DFT results

Calculations on BaNCTeCl in P21/m (+2.4% biaxial strain in the (100) plane, other dimensions held) with GGA-PBE yield an E_strain of 2.981 meV per atom and a mean in-plane stress (negative in compression) of 0.745 GPa.

Calculations on Mg2Pb3Se5 in I4/mmm (-1.6% uniaxial strain along [100]) with PET-OMat-S (machine-learned potential) yield an E_strain of 1.160 meV per atom and a uniaxial stress (tension positive) of -0.869 GPa.

Calculations on w-BN (uniaxial strain ε = +1.5% along [112̄0]) with MACE-MPA-0 (machine-learned potential) yield an E_strain of 3.179 meV per atom and a uniaxial stress (tension positive) of 11.39 GPa.

With PET-MAD-S 1.6 (machine-learned potential), we obtain for Ba1 O6 Sb2 in P3̄1m (-3.6% biaxial (112̄0) strain at constant perpendicular cell length) an E_strain of 28.92 meV per atom and a mean in-plane stress (negative in compression) of -8.815 GPa.

With GFN1-xTB (tight binding), we obtain for ordered Sn₀.₂₅Si₀.₂₅Ge₀.₅ in P3m1 ((0001) biaxial strain, ε = +2%) an E_strain of 7.490 meV per atom and a mean in-plane stress (negative in compression) of 2.286 GPa.

With MACE-MPA-0 (machine-learned potential), we obtain for ordered GaP₀.₅As₀.₅ in P4̄m2 ((100) biaxial strain, ε = +1%) an E_strain of 1.969 meV per atom and a mean in-plane stress (negative in compression) of 1.407 GPa.

Calculations on SnGe6Pb in Pm (+1% biaxial strain in the (100) plane) with MACE-MPA-0 (machine-learned potential) yield an E_strain of 1.672 meV per atom and a mean in-plane stress (negative in compression) of 0.977 GPa.

Calculations on C2 In1 Nb1 in P6₃mc ((0001) biaxial strain, ε = -3%) with PET-MAD-S 1.6+D3(BJ) (machine-learned potential) yield an E_strain of 15.67 meV per atom and a mean in-plane stress (negative in compression) of -5.751 GPa.

Calculations on Pb3 Se2 Te1 in P3̄m1 ((0001) biaxial strain, ε = -0.75%) with r²SCAN yield an E_strain of 0.829 meV per atom and a mean in-plane stress (negative in compression) of -0.548 GPa.

With EAM (force field), we obtain for ZrW2 in Fd-3m (+2.4% uniaxial strain along [111]) an E_strain of 8.448 meV per atom and a uniaxial stress (tension positive) of 6.043 GPa.

Calculations on Al2 Ga1 N3 in P3̄m1 ((101̄0) biaxial strain, ε = +1.2%) with PET-OMAD-S (machine-learned potential) yield an E_strain of 4.531 meV per atom and a mean in-plane stress (negative in compression) of 6.821 GPa.

Calculations on MoPt2-type VNi₂ (uniaxial strain ε = +3% along [100]) with PET-OMAD-S (machine-learned potential) yield an E_strain of 5.452 meV per atom and a uniaxial stress (tension positive) of 4.681 GPa.

With MACE-MPA-0+D3(BJ) (machine-learned potential), we obtain for Ge1 O6 Si2 in C222 ((001) biaxial strain, ε = +1.5%) an E_strain of 2.446 meV per atom and a mean in-plane stress (negative in compression) of 1.791 GPa.

Calculations on NiCu4 in C2/m (+1.5% biaxial strain in the (001) plane) with PET-OMAD-S (machine-learned potential) yield an E_strain of 2.617 meV per atom and a mean in-plane stress (negative in compression) of 2.424 GPa.

Calculations on Co4Ni3Cu in Pmmm (+3% uniaxial strain along [010]) with EAM (force field) yield an E_strain of 3.473 meV per atom and a uniaxial stress (tension positive) of 3.425 GPa.

Calculations on monoclinic ZrO2 in P21/c (+1.2% shear strain between [010] and [001]) with GGA-PBE yield an E_strain of 0.421 meV per atom and a τ of 0.930 GPa.

With GGA-PBE, we obtain for Ag2 F5 Na3 in Immm (uniaxial strain ε = +1% along [001]) an E_strain of 0.232 meV per atom and a uniaxial stress (tension positive) of 0.451 GPa.

Calculations on alpha-Nb₂C in Pnma (uniaxial strain ε = +1.6% along [010]) with MACE-MPA-0 (machine-learned potential) yield an E_strain of 2.558 meV per atom and a uniaxial stress (tension positive) of 3.643 GPa.

Calculations on I1 S1 Sb1 in P2₁/m (uniaxial strain ε = -1% along [100]) with PBE+D3(BJ) yield an E_strain of 0.309 meV per atom and a uniaxial stress (tension positive) of -0.308 GPa.

Calculations on Cd2SSe in P4/mmm (-1.6% uniaxial strain along [001]) with PBEsol+SOC yield an E_strain of 1.909 meV per atom and a uniaxial stress (tension positive) of -1.808 GPa.

With MACE-MPA-0 (machine-learned potential), we obtain for Ge1 Hf1 O8 Si2 in I4̄m2 ((001) biaxial strain, ε = -3%) an E_strain of 24.23 meV per atom and a mean in-plane stress (negative in compression) of -13.33 GPa.

Calculations on Ba2 H3 N1 O6 in P6̄2m (uniaxial strain ε = +2% along [0001]) with PET-MAD-S 1.6 (machine-learned potential) yield an E_strain of 1.331 meV per atom and a uniaxial stress (tension positive) of 1.605 GPa.

With LDA, we obtain for a sheet of Sb2 Se2 Te1 (in-plane strain: +1.5%, biaxial) an E_strain of 3.766 meV per atom and an average in-plane stress σ_2D (+ tensile, − compressive) of 1.367 N/m.

With PW91, we obtain for a sheet of Hf1 S1 Se1 (in-plane strain: +0.8%, biaxial) an E_strain of 1.271 meV per atom and an average in-plane stress σ_2D (+ tensile, − compressive) of 0.695 N/m.

With GGA-PBEsol, we obtain for monoclinic Ga₂O₃ ((100) biaxial strain, ε = +3%) an E_strain of 12.96 meV per atom and a mean in-plane stress (negative in compression) of 6.597 GPa.

With LDA, we obtain for half-Heusler TiCoSb in F-43m (+2.4% uniaxial strain along [110]) an E_strain of 5.755 meV per atom and a uniaxial stress (tension positive) of 4.646 GPa.

Calculations on K2 Pt1 S1 Se1 in Pmmm ((001) biaxial strain, ε = -2.4%) with LDA yield an E_strain of 10.56 meV per atom and a mean in-plane stress (negative in compression) of -2.976 GPa.

Calculations on Hf5 N5 O2 in C2/m ((001) biaxial strain, ε = -0.8%) with PET-OMat-S (machine-learned potential) yield an E_strain of 2.509 meV per atom and a mean in-plane stress (negative in compression) of -4.327 GPa.

Calculations on AuCu3-type YSn₃ (uniaxial strain ε = -1.2% along [111]) with CHGNet 0.3.0 (machine-learned potential) yield an E_strain of -0.205 meV per atom and a uniaxial stress (tension positive) of 0.211 GPa.

Calculations on α-B₆O (uniaxial strain ε = +1.6% along [11̄00]) with PBEsol+D3(BJ) yield an E_strain of 3.016 meV per atom and a uniaxial stress (tension positive) of 8.848 GPa.

With SevenNet-l3i5 (machine-learned potential), we obtain for stannite Cu₂CdSnS₄ in I4̄2m (+2.4% biaxial (001) strain at constant perpendicular cell length) an E_strain of 9.895 meV per atom and a mean in-plane stress (negative in compression) of 2.869 GPa.

Calculations on F6 K2 Na1 Sc1 in P4/mmm ((110) biaxial strain, ε = +1.6%) with PET-OMat-S (machine-learned potential) yield an E_strain of 2.304 meV per atom and a mean in-plane stress (negative in compression) of 1.373 GPa.